{"compound": "amorphous GaZnO_x (Ga/Zn = 1/5)", "system": "Zn atom (bonded to 4 O; 3.80 Å from the defect) at an O vacancy with one H 2.1 Å away (charge -1; as H on metal; the missing O was bonded to 1 Ga and 2 Zn; the metals nearest to the vacant site are Ga at 1.4 Å, Zn at 1.7 Å, Zn at 1.7 Å, Zn at 2.9 Å and Ga at 3.2 Å)", "method": "LAK on r2SCAN geometries", "remark": "such values missed their lab check; a learned potential made the glass; metals trap two of the electrons, and in HSE06 such forms are almost never as stable as charge +1", "electric quadrupole interaction constant C_Q(⁶⁷Zn) [MHz]": 19.9}
{"compound": "amorphous GaZnO_x (Ga/Zn = 1/2)", "system": "Zn atom (neighbours O at 1.92, 1.96 and 2.00 Å; H at 1.65 Å; nearest metal Zn at 2.62 Å; 1.65 Å from the defect) at an O vacancy holding one H (charge +1; as H on metal; the missing O was bonded to 1 Ga and 3 Zn; nearest metals Zn at 1.8 Å, Zn at 1.9 Å, Zn at 2.8 Å, Ga at 3.0 Å and Zn at 3.2 Å)", "method": "HSE06 on r2SCAN geometries", "remark": "such values missed their lab check; a learned potential made the glass; includes a lasting rearrangement of the glass", "electric quadrupole interaction constant C_Q(⁶⁷Zn) [MHz]": 13.6, "asymmetry parameter of the nuclear quadrupole interaction": 0.26}
{"compound": "amorphous In-Zn oxide (In:Zn = 1:5)", "system": "Zn atom (bonded to 4 O; to 5 O without the defect; 2.50 Å from the defect) at an O vacancy (charge 0; the missing O was bonded to 4 Zn; nearest metals Zn at 1.6 Å, Zn at 1.7 Å, Zn at 1.8 Å, Zn at 2.5 Å and In at 3.0 Å)", "method": "LAK on r2SCAN geometries", "remark": "such values missed their lab check; a learned potential made the glass; it may ionize in a larger cell", "electric quadrupole interaction constant C_Q(⁶⁷Zn) [MHz]": -19.5}
{"compound": "amorphous In-Zn oxide (In:Zn = 1:2)", "system": "Zn atom (bonded to 5 O; 3.63 Å from the defect) at interstitial H (charge +1; as a hydroxyl; nearest metals Zn at 2.5 Å, In at 2.6 Å, Zn at 2.6 Å, Zn at 2.6 Å and In at 3.0 Å)", "method": "HSE06 on r2SCAN geometries", "remark": "such values missed their lab check; a learned potential made the glass; includes a lasting rearrangement of the glass; the sign means little, as η is near 1", "electric quadrupole interaction constant C_Q(⁶⁷Zn) [MHz]": -12.6}
{"compound": "amorphous oxide with a metal composition of In:Ga:Zn = 1:1:2", "system": "Zn atom (bonded to 5 O; 2.92 Å from the defect) at an O vacancy holding one H (charge +1; as H on metal; the missing O was bonded to 1 In, 1 Ga and 2 Zn; nearest metals Ga at 1.8 Å, Zn at 2.2 Å, In at 2.5 Å, Zn at 2.9 Å and Ga at 3.2 Å)", "method": "DFT-r2SCAN", "remark": "such values missed their lab check; a learned potential made the glass", "electric quadrupole interaction constant C_Q(⁶⁷Zn) [MHz]": 16.0, "asymmetry parameter of the nuclear quadrupole interaction": 0.82}
{"compound": "amorphous GaZnO_x (Ga/Zn = 1/1)", "system": "Zn atom (bonded to 4 O at 1.97 to 2.08 Å), defect-free, melt-quenched sample 7", "method": "HSE06 on r2SCAN geometries", "remark": "such values missed their lab check; a learned potential made the glass", "electric quadrupole interaction constant C_Q(⁶⁷Zn) [MHz]": 26.0}
{"compound": "amorphous InZnO_x (In/Zn = 1/3)", "system": "Zn atom (bonded to 4 O; 3.67 Å from the defect) at interstitial H (charge -1; as a hydroxyl; nearest metals Zn at 2.3 Å, Zn at 2.4 Å, Zn at 2.5 Å, Zn at 2.5 Å and Zn at 2.5 Å)", "method": "LAK on r2SCAN geometries", "remark": "such values missed their lab check; a learned potential made the glass; it may ionize in a larger cell; metals trap two of the electrons, and in HSE06 such forms are almost never as stable as charge +1", "electric quadrupole interaction constant C_Q(⁶⁷Zn) [MHz]": 18.1}
{"compound": "amorphous InZnO_x (In/Zn = 2/1)", "system": "Zn atom (neighbours O at 1.96, 2.07, 2.14 and 2.16 Å; H at 1.82 Å; nearest metal Zn at 2.96 Å; 1.82 Å from the defect) at two interstitial H from a split H2 (charge 0; as one H on metal and a hydroxyl; the metals nearest to either H are Zn at 1.8 Å, In at 2.0 Å, Zn at 2.5 Å, In at 2.6 Å and In at 2.6 Å)", "method": "DFT-r2SCAN", "remark": "such values missed their lab check; a learned potential made the glass; the sign means little, as η is near 1", "electric quadrupole interaction constant C_Q(⁶⁷Zn) [MHz]": -20.1, "asymmetry parameter of the nuclear quadrupole interaction": 0.99}
{"compound": "amorphous oxide with a metal composition of In:Ga:Zn = 2:1:3", "system": "Zn atom (bonded to 4 O at 1.92 to 2.10 Å), defect-free, melt-quenched sample 7", "method": "DFT-r2SCAN", "remark": "such values missed their lab check; a learned potential made the glass", "electric quadrupole interaction constant C_Q(⁶⁷Zn) [MHz]": 29.0, "asymmetry parameter of the nuclear quadrupole interaction": 0.57}
{"compound": "amorphous InZnO_x (In/Zn = 1/1)", "system": "Zn atom (neighbours O at 2.01, 2.03 and 2.07 Å; H at 1.73 Å; nearest metal Zn at 3.06 Å; 1.73 Å from the defect) at an O vacancy holding one H (charge -1; as H on metal; the missing O was bonded to 1 In and 2 Zn; nearest metals Zn at 1.7 Å, In at 1.9 Å, Zn at 2.0 Å, Zn at 3.1 Å and Zn at 3.4 Å)", "method": "DFT-r2SCAN", "remark": "such values missed their lab check; a learned potential made the glass; it may ionize in a larger cell; metals trap two of the electrons, and in HSE06 such forms are almost never as stable as charge +1", "electric quadrupole interaction constant C_Q(⁶⁷Zn) [MHz]": 15.0, "asymmetry parameter of the nuclear quadrupole interaction": 0.82}
{"compound": "amorphous GaZnO_x (Ga/Zn = 5/1)", "system": "Zn atom (bonded to 4 O and 1 H; to 4 O without the defect; 1.72 Å from the defect) at an O vacancy with one H 2.4 Å away (charge -1; as H on metal; the missing O was bonded to 3 Ga; the metals nearest to the vacant site are Ga at 1.5 Å, Ga at 1.7 Å, Ga at 2.1 Å, Ga at 3.1 Å and Zn at 3.4 Å)", "method": "LAK on r2SCAN geometries", "remark": "such values missed their lab check; a learned potential made the glass; metals trap two of the electrons", "electric quadrupole interaction constant C_Q(⁶⁷Zn) [MHz]": 17.9}
{"compound": "amorphous oxide with a metal composition of In:Ga:Zn = 5:1:6", "system": "Zn atom (bonded to 4 O; 3.99 Å from the defect) at interstitial H (charge -1; as H on metal; nearest metals Zn at 1.6 Å, Zn at 1.7 Å, In at 3.1 Å, In at 3.4 Å and Zn at 3.4 Å)", "method": "LAK on r2SCAN geometries", "remark": "such values missed their lab check; a learned potential made the glass; usually not the lowest form at this charge; includes a lasting rearrangement of the glass; the sign means little, as η is near 1", "electric quadrupole interaction constant C_Q(⁶⁷Zn) [MHz]": -15.3}
{"compound": "amorphous oxide with a metal composition of In:Ga:Zn = 1:3:6", "system": "Zn atom (bonded to 4 O at 1.93 to 2.19 Å), defect-free, melt-quenched sample 5", "method": "HSE06 on r2SCAN geometries", "remark": "such values missed their lab check; a learned potential made the glass", "electric quadrupole interaction constant C_Q(⁶⁷Zn) [MHz]": 25.1}
{"compound": "amorphous In-Ga-Zn oxide (In:Ga:Zn = 1:2:1)", "system": "Zn atom (bonded to 5 O; 3.23 Å from the defect) at an O vacancy (charge 0; the missing O was bonded to 1 In, 1 Ga and 1 Zn; nearest metals Ga at 1.6 Å, Zn at 1.8 Å, In at 2.5 Å, Zn at 3.2 Å and Ga at 3.3 Å)", "method": "LAK on r2SCAN geometries", "remark": "such values missed their lab check; a learned potential made the glass", "electric quadrupole interaction constant C_Q(⁶⁷Zn) [MHz]": 22.1}